{"formula": "K₂HfI₂Br₄", "sg": "No. 139", "xc": "r2SCAN+rVV10", "average Bader volume of K [Å^3]": 24.5, "average Bader volume of Hf [Å^3]": 12.8, "average Bader volume of I [Å^3]": 48.6, "average Bader volume of Br [Å^3]": 39.2}
{"formula": "SrCu₂GaAl intermetallic", "sg": "No. 44", "xc": "r²SCAN", "Ga NQCC (absolute value) [MHz]": 15.2, "Ga NQR frequency ν_NQR (highest line) [MHz]": 7.60, "zz component of the Al electric-field-gradient tensor in its principal axis system [×10²¹ V/m²]": -0.58, "asymmetry parameter η of the Al EFG tensor": 0.31, "Al NQCC (absolute value) [MHz]": 2.06, "Al NQR frequency ν_NQR (highest line) [MHz]": 0.606}
{"formula": "AcScPuO6", "sg": "P-31c", "xc": "r2SCAN+U", "net magnetization [μB/atom]": 0.22}
{"formula": "cerium nickel silicide (Ce₃NiSi₃)", "sg": "No. 44", "xc": "r²SCAN", "E_form [eV/atom]": -0.75}
{"formula": "gold niobium telluride (AuNb₂Te₄)", "sg": "No. 156", "xc": "r2SCAN+rVV10", "bare intraband plasma frequency ħω_p [eV]": 2.35, "smallest principal Drude plasma energy ħω_p [eV]": 1.97, "energy of the lowest plasmon mode [eV]": 0.62, "extent of the optically clear region above the plasmon energy [eV]": 0.44, "solar absorptance α_s (opaque) [%]": 60, "visible light transmission (VLT) through a 10 nm film [%]": 27}
{"formula": "C17H12Cl2FeO", "sg": "P-1", "xc": "r2SCAN+rVV10 shifted to the HSE06 gap", "refractive index at 589 nm for light polarized at 47° to b": 1.74, "589 nm refractive index along an indicatrix axis inclined at 45° to a": 1.96, "refractive index at 589 nm at 18° to the c axis": 1.99}
{"formula": "HgSiSe₃", "sg": "No. 2", "xc": "r2SCAN+rVV10", "average volume per atom [A^3/atom]": 26.8}
{"formula": "Cs2GeI2Br2", "sg": "I4/mmm", "xc": "r2SCAN+rVV10", "average volume per atom [A^3/atom]": 43.2}
{"formula": "PuSb₄O₁₂", "sg": "No. 204", "xc": "r²SCAN", "net magnetization [μB/atom]": 0.24}
{"formula": "Rb2AgCoO4", "sg": "Amm2", "xc": "r2SCAN+U", "electron band mass [m0]": 1.10}
{"formula": "LiAlSi₂O₆·H₂O", "sg": "No. 1", "xc": "r²SCAN", "elastic constant C11 [GPa]": 115, "elastic constant C12 [GPa]": 20.4, "elastic constant C13 [GPa]": 28.6, "elastic constant C22 [GPa]": 125, "elastic constant C23 [GPa]": 43.6, "elastic constant C33 [GPa]": 99.8}
{"formula": "CaPtAl₉ intermetallic", "sg": "No. 194", "xc": "r²SCAN", "remark": "metallic, and in good metals electrons carry most of the heat", "K/μ": 2.47, "longitudinal sound velocity [km/s]": 5.71, "transverse sound velocity [km/s]": 2.92, "mean acoustic wave velocity [km/s]": 3.28, "Debye temp. [K]": 369, "κ_L,min [W/mK]": 0.92}
{"formula": "barium chromium fluoride (Ba₂CrF₆)", "sg": "No. 64", "xc": "r2SCAN+U", "magnetization [T]": 0.33}
{"formula": "Ba₃Sc₂O₅Te", "sg": "No. 123", "xc": "r²SCAN", "average Bader volume of Ba [Å^3]": 24.1, "average Bader volume of Sc [Å^3]": 9.2, "average Bader volume of O [Å^3]": 14.8, "average Bader volume of Te [Å^3]": 44.9}
{"formula": "barium indium silicide (Ba₂In₇Si)", "sg": "No. 115", "xc": "r²SCAN", "color coordinate L*": 81, "CIELAB a* (+ red, − green)": 1, "colour coordinate b*": -3, "chroma in the CIE L*a*b* colour space": 4}
{"formula": "RbGeIBr2", "sg": "P21/m", "xc": "r2SCAN+rVV10", "E above hull [meV per atom]": 8, "cohesive energy per atom [eV/atom]": 2.94, "ρ_calc [g/cm³]": 4.13, "formation energy per atom including spin-orbit coupling [eV/atom]": -1.076}
{"formula": "ZrCu₂Cd intermetallic", "sg": "No. 225", "xc": "r²SCAN", "400–700 nm absorption cross section per volume of a sphere in water in the small-particle limit [μm²/μm³]": 18, "700–1350 nm absorption cross section per volume of a sphere in water in the small-particle limit [μm²/μm³]": 6.7}
{"formula": "Ag₂AsSe₃", "sg": "No. 44", "xc": "r2SCAN+rVV10", "remark": "metallic, and in good metals electrons carry most of the heat", "K/μ": 6.28, "longitudinal sound velocity [km/s]": 3.03, "transverse sound velocity [km/s]": 1.10, "mean acoustic wave velocity [km/s]": 1.25, "Debye temp. [K]": 127, "κ_L,min [W/mK]": 0.34}
{"formula": "kesterite Ag₂ZnSiSe₄", "xc": "r²SCAN", "Se 4p-band center vs. VBM (occupied states) [eV]": -2.83}
{"formula": "ordered Hf₀.₅Zr₀.₅Se₂", "sg": "No. 12", "xc": "r2SCAN+rVV10", "Zr NQCC (absolute value) [MHz]": 8.48, "Zr NQR frequency ν_NQR (highest line) [MHz]": 2.54}
{"formula": "Sc6PtTe2", "sg": "P-62m", "xc": "r²SCAN", "spin contribution to the total magnetic moment with SOC [μB per formula unit]": 0.74}
{"formula": "IrSiSe", "sg": "No. 14", "case": "193Ir Mössbauer spectrum", "xc": "r²SCAN", "chemical isomer shift of Ir relative to iridium metal [mm/s]": -0.08}
{"formula": "lanthanum scandium magnesium germanide (LaScMgGe₂)", "sg": "No. 119", "xc": "r²SCAN", "average Bader charge of La [e]": 1.42, "average Bader charge of Sc [e]": 1.37, "average Bader charge of Mg [e]": 1.47, "average Bader charge of Ge [e]": -2.13}
{"formula": "Li₂PdIn intermetallic", "sg": "No. 216", "xc": "r²SCAN", "real part of the dielectric constant at a wavelength of 633 nm": -13, "imaginary dielectric function ε_2(633 nm)": 3.4}